formula	symmetry	functional	remark	net magnetic moment μ [Bohr magnetons per atom]
Cu2SiSe3	Imm2	r2SCAN	-	0.00
InAs3O6	P21	HSE06	-	0.00
OsIrAl3	Cmcm	revTPSS	-	0.00
V6CN	C2	r2SCAN	-	0.00
Na3C7H2	P321	r2SCAN+rVV10	-	0.00
Pt5Cu3P2	I4/mmm	r2SCAN	-	0.00
Ti5B2O3	Cmmm	r2SCAN	-	0.00
Ba2CeN2	R-3m	r2SCAN+rVV10	-	0.00
Zr4W3Re5	Amm2	r2SCAN	-	0.00
Sc3Fe5Co	P-3m1	r2SCAN	-	1.13
Ba2La2Bi3	I213	r2SCAN+rVV10	-	0.14
Na2Sr10Zn12O22(O2)	P1	r2SCAN	-	0.00
Nb6O	Fddd	r2SCAN	-	0.00
Y2Ni3Si6	P-3m1	r2SCAN	-	0.00
Ag13In7Ga7IO28	P3	HSEsol	-	0.00
GaTi4O3	Cm	r2SCAN	the magnetic order is undecided	0.13
Zn2PCl	P212121	HSE06	-	0.00
Ba4Zr3TiS12	P21/c	r2SCAN+rVV10	-	0.00
K4Ga2O3(O2)2	C2	r2SCAN	-	0.00
KAlSb4	Pnma	HSE06	-	0.00
B10O9N4	P-6	r2SCAN	-	0.00
Lu7ThV8O24	Pm	r2SCAN	the magnetic order is undecided	0.02
Cd2Sn2SbAs3	C2	r2SCAN+rVV10	-	0.00
LaNi4Cd	F-43m	r2SCAN	-	0.13